formula; space group; theory; remark; hole mass (harmonic mean over directions) [m_e]
BeHg2SeTe2; Imm2, #44; mBJ; doubtful; 0.212